First-principles data

Compound & Symmetry & Method & Result \\
\hline
KNaPb2O3 & P213 & HSE06 with spin-orbit coupling & Rashba spin-orbit coupling parameter at the top of the valence band in HSE06 0.32 eV Å; overall proportion of CBM spin polarization along one axis from HSE06 33 %; Eg^dir − Eg (HSE06+SOC) 0.02 eV; HSE06-calculated overall uniaxial share of spin polarisation at the valence band edge 33 %; valley splitting at the valence band maximum (HSE06) 0.000 meV \\
HgIn2Se4 & I-4 & HSE06 with spin-orbit coupling & Rashba spin-orbit coupling parameter at the top of the valence band in HSE06 0.01 eV Å; overall proportion of CBM spin polarization along one axis from HSE06 50 %; Eg^dir − Eg (HSE06+SOC) 0.00 eV; valley splitting at the valence band maximum (HSE06) 0.000 meV \\